First-principles data

We ran r2SCAN with a full core hole on an O atom (neighbours Ga at 1.84 Å (which has 4 O), Ga at 1.86 Å (4 O), In at 2.18 Å (5 O)) in non-crystalline InGaZnO$_4$ formed by cooling at 3 kelvin per picosecond (sample 3, generated by quenching, no defect introduced, smeared by 1 eV, energy axis anchored to the peak position measured for ZnO) (remark: such values missed their lab check; a learned potential made the glass) and found that its O K-edge onset energy (σ = 0.25 Mb) is 532.66 eV, its O K-edge absorption centroid position in the 528–548 eV window is 538.56 eV, its X-ray absorption peak energy E$_p$ (O K edge, 1st of 3 peaks) is 534.8 eV, its energy of the 2nd of 3 maxima in the oxygen K-edge X-ray absorption spectrum is 536.5 eV and its photon energy at the 3rd of 3 O K-edge absorption maxima is 546.6 eV.
We ran r2SCAN with a full core hole on a random O atom in amorphous indium zinc oxide with an atomic In:Zn ratio of 1:3 (pristine) (remark: such values missed their lab check; a learned potential made the glass) and found that its photon energy at which the O K-edge cross-section first reaches 0.25 Mb, averaged over the 11 sites bonded to 1 In and 3 Zn (1 eV broadening, calibrated to the measured ZnO peak) is 531.87 eV, its mean O K-edge absorption onset over the 6 sites bonded to 4 Zn (cross-section threshold 0.25 Mb, 1 eV broadening, calibrated to the measured ZnO peak) is 532.20 eV, its O K-edge XAS centroid (528–548 eV, 1 eV broadening, calibrated to the measured ZnO peak, averaged over 32 sites) is 538.49 eV, its minimum over 32 sites of the intensity-weighted mean energy of the O K-edge absorption in the 528–548 eV range, with 1 eV broadening and calibration to the measured ZnO peak is 538.06 eV, its O K-edge absorption centroid (528–548 eV, 1 eV broadening, calibrated to the measured ZnO peak, maximum over 32 sites) is 539.09 eV and its 1σ width of the distribution of O K-edge spectral centroids over 32 absorbing sites is 0.21 eV.